According to r²SCAN, TaMnNi2 intermetallic [#123] has a Re(ε) at 633 nm of 10 and an imaginary part of the dielectric constant at a wavelength of 633 nm of 29.